{"compound": "Al on Ti's site in a stack of monoclinic HfO2(010) between TiN(001) electrodes with 7.5 more O per nm²", "system": "in the electrode's outer plane at interface 1, at a site bonded to 5 N + 1 O, 9.4×10¹³ per cm²", "method": "PBEsol", "remark": "one site in one model; only its sign was checked against measurements", "ΔSBH for electrons (positive = increase in effective work function) [eV]": 0.01}
{"compound": "interstitial oxygen in an orthorhombic-phase Hf0.5Zr0.5O2 stack with (001)-oriented tungsten top and bottom electrodes", "system": "2.9 Å deep in the electrode from interface 1, areal density 7.5×10¹³ cm⁻²", "method": "HSE06", "remark": "one site in one model; only its sign was checked against measurements", "ΔSBH for electrons (positive = increase in effective work function) [eV]": -0.03}
{"compound": "TaN(001)/a-Al2O3/TaN(001) stack with 4.8 excess O nm⁻² and an interstitial N", "system": "in the outermost electrode plane at interface 1, 8.0×10¹³ cm⁻²", "method": "HSE06", "remark": "one site in one model; another form of the defect shifts it differently; only its sign was checked against measurements", "ΔSBH for electrons (positive = increase in effective work function) [eV]": 0.17}
{"compound": "Al on Hf's site in a stack of amorphous HfO2 and amorphous SiO2 between TiN(001) electrodes with 1.7 more O per nm²", "system": "distance 2.4 Å to the electrode's outermost atomic plane, interface 1 with amorphous HfO2, bonds to 1 N + 6 O, 8.6×10¹³ cm⁻²", "method": "HSE06", "remark": "one site in one model; only its sign was checked against measurements", "ΔSBH for electrons (positive = increase in effective work function) [eV]": 0.23}
{"compound": "Cl_O in orthorhombic Hf0.5Zr0.5O2 between TiN(111) electrodes with 5.6 extra O per nm²", "system": "interface #2, 1.6 Å from the electrode's outermost atomic layer, first shell of 3 Ti and 1 Zr, 6.3×10¹³/cm²", "method": "HSE06", "remark": "one site in one model; run without spin; only its sign was checked against measurements", "ΔSBH for electrons (positive = increase in effective work function) [eV]": -0.12}
{"compound": "N vacancy in a stack of amorphous HfO2 sandwiched between TaN(001) electrodes", "system": "depth in electrode 4.5 Å (from interface 1), coordination 6 Ta, sheet density 8.0×10¹³ cm⁻²", "method": "HSE06", "remark": "one site in one model; only its sign was checked against measurements", "ΔSBH for electrons (positive = increase in effective work function) [eV]": -0.01}
{"compound": "Al on Hf's site in a stack of monoclinic HfO2(010) between Mo(110) electrodes", "system": "interface #1, 2.9 Å from the electrode's outermost atomic layer, first shell of 1 Mo and 5 O, 9.4×10¹³/cm²", "method": "PBEsol", "remark": "one site in one model; includes another atom's leaving its site; only its sign was checked against measurements", "ΔSBH for electrons (positive = increase in effective work function) [eV]": -0.03}
{"compound": "Si on Hf's site in a stack of monoclinic HfO2(010) between Pt(111) electrodes", "system": "in monoclinic HfO2, 3.2 Å from the outermost electrode layer at interface 1, site with 7 O nearest neighbours, areal density 9.4×10¹³ cm⁻²", "method": "PBEsol", "remark": "one site in one model; the defect moves or rebonds away from this site; only its sign was checked against measurements", "ΔSBH for electrons (positive = increase in effective work function) [eV]": -0.12}
{"compound": "interstitial C atom in a symmetric Ru(0001)/amorphous HfO2/Ru(0001) structure", "system": "separation of 1.0 Å from the electrode's top atomic plane facing interface 1, areal concentration 10.5×10¹³ cm⁻²", "method": "PBEsol", "remark": "one site in one model; only its sign was checked against measurements", "ΔSBH for electrons (positive = increase in effective work function) [eV]": 0.09}
{"compound": "extra O atom at an interstitial site in a stack of amorphous Al2O3 between TiN(001) electrodes", "system": "separation of 2.0 Å from the electrode's top atomic plane facing interface 2, areal concentration 8.6×10¹³ cm⁻²", "method": "HSE06", "remark": "one site in one model; includes a wider rearrangement of the stack; only its sign was checked against measurements", "ΔSBH for electrons (positive = increase in effective work function) [eV]": 0.07}
{"compound": "N substituting for O in amorphous Al2O3 sandwiched between Pt(111) electrodes", "system": "interface #1, 1.1 Å from the electrode's outermost atomic layer, first shell of 2 Al and 1 Pt, 9.9×10¹³/cm²", "method": "r2SCAN", "remark": "one site in one model; the defect moves or rebonds away from this site; includes a wider rearrangement of the stack; another form of the defect shifts it differently; only its sign was checked against measurements", "ΔSBH for electrons (positive = increase in effective work function) [eV]": 0.01}
{"compound": "a Mo vacancy in a stack of amorphous Al2O3 between Mo(110) electrodes", "system": "in the electrode's outer plane at interface 1, at a site bonded to 3 Al + 10 Mo, 8.9×10¹³ per cm²", "method": "HSE06", "remark": "one site in one model; the defect moves or rebonds away from this site; includes a wider rearrangement of the stack; only its sign was checked against measurements", "ΔSBH for electrons (positive = increase in effective work function) [eV]": 0.49}
{"compound": "V_O in a stack of (010) m-ZrO2 between (001) TiN electrodes", "system": "interface #1, 2.0 Å from the electrode's outermost atomic layer, first shell of 1 Ti and 2 Zr, 9.2×10¹³/cm²", "method": "HSE06", "remark": "one site in one model; only its sign was checked against measurements", "ΔSBH for electrons (positive = increase in effective work function) [eV]": -0.07}
{"compound": "interstitial C in a stack of amorphous SiO2 between Mo(110) electrodes with 1.8 more O per nm²", "system": "in the electrode's outer plane at interface 1, 8.9×10¹³ per cm²", "method": "HSE06", "remark": "one site in one model; includes a wider rearrangement of the stack; only its sign was checked against measurements", "ΔSBH for electrons (positive = increase in effective work function) [eV]": -0.10}
{"compound": "interstitial H in a stack of a-Al2O3 between W(110) electrodes, O-enriched by 6.2 per nm²", "system": "3.8 Å deep in the electrode from interface 1, areal density 8.8×10¹³ cm⁻²", "method": "LAK", "remark": "one site in one model; only its sign was checked against measurements", "ΔSBH for electrons (positive = increase in effective work function) [eV]": 0.02}
{"compound": "oxygen vacancy in TiN(001)/a-SiO2/TiN(001) stack with 1.7 extra O atoms per nm²", "system": "3.8 angstrom from the electrode's outer atomic plane at interface no. 2, inside non-crystalline SiO2, bonding partners 2 Si, 8.6×10¹³ per square centimetre", "method": "LAK", "remark": "one site in one model; only its sign was checked against measurements", "ΔSBH for electrons (positive = increase in effective work function) [eV]": -0.09}
{"compound": "N substituting for O in amorphous ZrO2 sandwiched between Pt(111) electrodes", "system": "interface #1, 1.0 Å from the electrode's outermost atomic layer, first shell of 1 Pt and 3 Zr, 9.9×10¹³/cm²", "method": "HSE06", "remark": "one site in one model; the defect moves or rebonds away from this site; includes a wider rearrangement of the stack; another form of the defect shifts it differently; run without spin; only its sign was checked against measurements", "ΔSBH for electrons (positive = increase in effective work function) [eV]": -0.14}
{"compound": "N on O's site in a stack of amorphous SiO2 between Ru(0001) electrodes with 1.1 more O per nm²", "system": "1.2 Å from the electrode's outer plane at interface 1, at a site bonded to 1 Ru + 1 Si, 10.5×10¹³ per cm²", "method": "LAK", "remark": "one site in one model; the defect moves or rebonds away from this site; only its sign was checked against measurements", "ΔSBH for electrons (positive = increase in effective work function) [eV]": -0.23}
{"compound": "Cl-for-O substitution in the Ti3AlC(001)/a-HfO2/Ti3AlC(001) stack", "system": "interface #1, 1.9 Å from the electrode's outermost atomic layer, first shell of 1 Al and 2 Hf, 7.2×10¹³/cm²", "method": "PBEsol", "remark": "one site in one model; includes a wider rearrangement of the stack; the oxide holds a little charge at the Fermi level; only its sign was checked against measurements", "ΔSBH for electrons (positive = increase in effective work function) [eV]": -0.02}
{"compound": "O vacancy in a stack of amorphous Ta2O5 sandwiched between TiN(001) electrodes", "system": "3.9 angstrom from the electrode's outer atomic plane at interface no. 1, inside non-crystalline Ta2O5, bonding partners 2 Ta, 8.6×10¹³ per square centimetre", "method": "HSE06", "remark": "one site in one model; only its sign was checked against measurements", "ΔSBH for electrons (positive = increase in effective work function) [eV]": 0.01}